DFT results

Within TPSS, the cobalt silicide CoSi (P6_3/mmc, no. 194) (remark: doubtful: it includes the strain energy of another functional's geometry) is found to have a relative energy vs. the P213 polymorph of 316.2 meV per atom.